Calculated properties

crystal	symmetry	case	functional	remark	result
PtLa	P6₃/mmc	-	HSE12s+SOC	-	density of electronic states g(E) within roughly 0.2 eV on either side of the Fermi level 0.449 states/eV per atom; average v_F 5.638 10⁵ m/s
Cu₂AgPt	P2/m	-	LDA	-	density of electronic states g(E) within roughly 0.2 eV on either side of the Fermi level 0.329 states/eV per atom; average v_F 7.554 10⁵ m/s
RuCo₃Eu₂Si₄	C222	under uniaxial strain of +3% in the [010] direction, other dimensions fixed	r²SCAN	-	density of electronic states g(E) within roughly 0.2 eV on either side of the Fermi level 0.838 states/eV per atom; spin polarization around the Fermi energy 57.98 %; maximum spin magnetic moment on a single atom 6.734 μB
BiInAu₃	P3m1	-	LDA	-	density of electronic states g(E) within roughly 0.2 eV on either side of the Fermi level 0.348 states/eV per atom
Nb₇Ge	I4/mmm	-1.5% uniaxial strain parallel to [110]	r²SCAN	-	density of electronic states g(E) within roughly 0.2 eV on either side of the Fermi level 1.109 states/eV per atom; strain-induced change in total energy 1.328 meV per atom; tension-positive uniaxial stress -1.560 GPa
Al₂V₅C₃	R-3m	strained +4.5% in shear between [1-100] and [11-20]	optPBE-vdW	-	density of electronic states g(E) within roughly 0.2 eV on either side of the Fermi level 0.527 states/eV per atom
MoTaCr₂C₄	Pmm2	+1.5% uniaxial strain parallel to [010]	HSE06	-	density of electronic states g(E) within roughly 0.2 eV on either side of the Fermi level 0.288 states/eV per atom
Pt₇Fe₂	P-31m	+0.5% uniaxial strain parallel to [0001]	WC	-	density of electronic states g(E) within roughly 0.2 eV on either side of the Fermi level 0.896 states/eV per atom; spin polarization around the Fermi energy -22.86 %; maximum spin magnetic moment on a single atom 3.186 μB
GaZnCu₂Y₄	R-3m	-	r2SCAN+rVV10	-	density of electronic states g(E) within roughly 0.2 eV on either side of the Fermi level 0.666 states/eV per atom
CoMo	Pm-3m	-	r²SCAN	not the ground state	density of electronic states g(E) within roughly 0.2 eV on either side of the Fermi level 0.788 states/eV per atom; average v_F 5.110 10⁵ m/s; spin polarization around the Fermi energy 16.12 %; Hill shear modulus 48.05 GPa; elastic stiffness constant C11 243.6 GPa; elastic stiffness constant C12 235.0 GPa
Al₄AgMgBa₂	C2/m	+0.8% uniaxial strain parallel to [010]	r2SCAN+SOC	-	density of electronic states g(E) within roughly 0.2 eV on either side of the Fermi level 0.598 states/eV per atom
PbAu₃La₄	Pmm2	lattice parameters set to La₄Au₃Ge values	r2SCAN+SOC	-	density of electronic states g(E) within roughly 0.2 eV on either side of the Fermi level 0.865 states/eV per atom
PdNi₂PtLa₄	Pmm2	-	r²SCAN	-	density of electronic states g(E) within roughly 0.2 eV on either side of the Fermi level 0.780 states/eV per atom
Cu₄IrNb	F-43m	-	r²SCAN	-	density of electronic states g(E) within roughly 0.2 eV on either side of the Fermi level 0.199 states/eV per atom; Hill shear modulus 95.18 GPa; VRH-averaged elastic modulus E 250.1 GPa; elastic stiffness constant C11 371.7 GPa; elastic stiffness constant C12 149.6 GPa; elastic stiffness constant C44 85.83 GPa
Ni₅Co	C2/m	+2% biaxial strain in (001), no Poisson relaxation	PBEsol	-	density of electronic states g(E) within roughly 0.2 eV on either side of the Fermi level 1.372 states/eV per atom; spin polarization around the Fermi energy -76.18 %; maximum spin magnetic moment on a single atom 1.755 μB; strain-induced change in total energy 13.09 meV per atom; mean biaxial stress (tension positive) 9.909 GPa
Ni₄Rh	I4/mmm	+2% biaxial strain in (001), no Poisson relaxation	r²SCAN	-	density of electronic states g(E) within roughly 0.2 eV on either side of the Fermi level 1.172 states/eV per atom; spin polarization around the Fermi energy -70.11 %; maximum spin magnetic moment on a single atom 0.910 μB; orbital magnetic moment μ_L of the most magnetic species 0.065 μB; strain-induced change in total energy 13.56 meV per atom; mean biaxial stress (tension positive) 8.835 GPa
AgTi₂	I4/mmm	-	LDA	-	density of electronic states g(E) within roughly 0.2 eV on either side of the Fermi level 0.741 states/eV per atom; average v_F 3.227 10⁵ m/s
WCu₂MgN₄	I-42m	-	v2-sregTM	-	density of electronic states g(E) within roughly 0.2 eV on either side of the Fermi level 0.660 states/eV per atom
CdZn4Se5	I4/mmm	on the lattice of PbZn4Se5	r²SCAN	-	density of electronic states g(E) within roughly 0.2 eV on either side of the Fermi level 0.305 states/eV per atom
Mo2NbTe6	C2/m	-	r2SCAN+rVV10	-	density of electronic states g(E) within roughly 0.2 eV on either side of the Fermi level 0.245 states/eV per atom
D03 SnCu₃	-	P = 8 GPa	AM05	-	density of electronic states g(E) within roughly 0.2 eV on either side of the Fermi level 0.200 states/eV per atom; average v_F 12.81 10⁵ m/s
WV2C	Cmcm	+2% uniaxial strain along [100]	PBEsol	-	density of electronic states g(E) within roughly 0.2 eV on either side of the Fermi level 0.482 states/eV per atom; strain-induced change in total energy 4.771 meV per atom; tension-positive uniaxial stress 6.999 GPa
PtNbSe₂Te₂	P-3m1	-	rVV10	-	density of electronic states g(E) within roughly 0.2 eV on either side of the Fermi level 0.487 states/eV per atom; Hill shear modulus 24.79 GPa; VRH-averaged elastic modulus E 62.25 GPa; elastic stiffness constant C11 119.9 GPa; elastic stiffness constant C12 35.73 GPa; elastic stiffness constant C13 25.14 GPa
AuPtO₂	P2/m	under uniaxial strain of -3% in the [001] direction, other dimensions fixed	PBEsol	-	density of electronic states g(E) within roughly 0.2 eV on either side of the Fermi level 0.392 states/eV per atom; strain-induced change in total energy 7.843 meV per atom; tension-positive uniaxial stress -5.611 GPa